At the HSEsol level, an atomically thin sheet of CdF₂ (+3.2% uniaxial strain along the shortest lattice vector) shows a valence band maximum below the vacuum level of 10.3 eV.